Calculated properties

Compound, Symmetry, Case, Functional, Remark, Surface formation energy [J/m²], experiment
LiCuO2(100) surface, #12, film thickness 7.5 Å, GGA-PBEsol, -, 0.25, -
CsCl-type LiAg, Pm-3m, "(110) surface, 13.2 Å film", GGA-PBE, doubtful: it includes the strain energy of another functional's geometry, 0.61, -
CdHg2Te3, Imm2, "(010) surface, 13.8 Å film", Stillinger-Weber (force field), -, 0.42, -
SrAs2O6(11-20) surface, #162, film thickness 7.4 Å, GGA-PBEsol, -, 0.96, -
ScAlCTe(11-20) surface, #160, film thickness 3.8 Å, MACE-MPA-0 (machine-learned potential), -, 0.17, -
dhcp cobalt(0001) surface, -, film thickness 9.9 Å, r²SCAN, doubtful: it includes the strain energy of another functional's geometry, 2.29, "Co (phase not stated): mean surface energy = 2.282 J/m² (high temperature, printed temperature unit doubtful)"
YCu, Pm-3m, "(110) surface, 14.5 Å film", GGA-PBE, -, 1.08, -
yttrium oxytelluride(100) surface, #139, film thickness 9.7 Å, r²SCAN, doubtful: it includes the strain energy of another functional's geometry, 1.39, -
gallium(III) phosphide(0001) surface, #166, film thickness 19.3 Å, WC, doubtful: it includes the strain energy of another functional's geometry, 1.55, "GaP (F-43m): surface energy = 2 J/m² (single crystal, (111) face, indentation bend fracture)"
O3-type sodium chromium disulfide(11-20) surface, -, film thickness 5.3 Å, PET-OMat-S (machine-learned potential), -, 0.73, -
PtNiSi2(010) surface, #26, film thickness 17.3 Å, GGA-PBEsol, -, 2.33, -
NaNCO(11-20) surface, #160, film thickness 6.9 Å, r²SCAN, -, 0.26, -
CuPt-ordered InGaAs2, R3m, "(11-20) surface, 4.2 Å film", SCAN, doubtful: it includes the strain energy of another functional's geometry, 0.47, -
wurtzite boron phosphide(10-10) surface, -, film thickness 8.3 Å, r²SCAN, doubtful: it includes the strain energy of another functional's geometry, 1.59, -
SnSiO4, I-4, "(100) surface, 5.3 Å film", PET-OMAD-S (machine-learned potential), -, 0.58, -
ScNb2VB4(010) surface, #38, film thickness 8.3 Å, GGA-PBE, -, 3.13, -
PtPdSi2, Pmn21, "(100) surface, 3.6 Å film", PET-MAD-S 1.6 (machine-learned potential), -, 1.28, -
Ta2WCN2, Amm2, "(010) surface, 13.8 Å film", PET-OMAD-S (machine-learned potential), -, 3.27, -
Cs2NaFeF6(110) surface, #225, film thickness 9.2 Å, MACE-MPA-0+D3(BJ) (machine-learned potential), -, 0.57, -
FeCoNi(100) surface, #107, film thickness 4.9 Å, PET-OMat-S (machine-learned potential), -, 2.40, -
GaAlNAs, P3m1, "(11-20) surface, 10.6 Å film", GGA-PBEsol, -, -0.10, -
Ga2AlSb3(010) surface, #44, film thickness 13.0 Å, RPBE, doubtful: it includes the strain energy of another functional's geometry, 0.35, -
copper germanium selenide(010) surface, #9, film thickness 11.9 Å, r²SCAN, -, 0.41, -
corundum-type In2O3, R-3c, "(0001) surface, 9.7 Å film", GGA-PBEsol, -, 1.20, -